We ran PBEsol on the RP-type layered perovskite Sr$_{4}$Ti$_{3}$O$_{10}$ ((001) film clamped to the lattice of SrMoO3, space group Aea2, the ideal Ruddlesden-Popper cell's axes a ≤ b) (remark: the same calculation in PBEsol on the r2SCAN+rVV10 structure missed its lab check) and found that its aa component of the electronic dielectric tensor is 5.44, its optical dielectric constant along the b axis is 5.44 and its optical-frequency dielectric constant for E ∥ c is 5.45.
We ran PBEsol on rutile-type TiO$_{2}$ with 2 substitutional Al on the Ti sublattice and 1 vacancy on the O sublattice per 8-formula-unit cell (coherent epitaxial (101) film on IrO$_{2}$, most stable of the arrangements tested, P1 structure, in the ideal rutile frame) (remark: the same calculation in PBEsol on the r2SCAN+rVV10 structure missed its lab check) and found that its aa component of the electronic dielectric tensor is 5.61, its optical dielectric constant along the b axis is 5.47 and its optical-frequency dielectric constant for E ∥ c is 6.49.
When a perovskite cell of 4 SrTiO$_{3}$ units with co-substitution of 1 Sr by La and 1 Ti by Al (most stable configuration found, (001)-oriented film, +1% epitaxial strain, P1 symmetry, pseudocubic a ≤ b) is calculated with PBEsol on r2SCAN+rVV10 geometries (remark: this method missed its lab check; for one orientation of the dopants), the aa component of the electronic dielectric tensor is 5.75, the optical dielectric constant along the b axis is 5.65 and the optical-frequency dielectric constant for E ∥ c is 5.74.
We ran LDA on the perovskite compound LaAlO$_{3}$ (stress-free, space group Imma, pseudocubic axes a ≤ b ≤ c) (remark: the same calculation in PBEsol on the r2SCAN+rVV10 structure missed its lab check) and found that its aa component of the electronic dielectric tensor is 4.72, its optical dielectric constant along the b axis is 4.77 and its optical-frequency dielectric constant for E ∥ c is 4.78.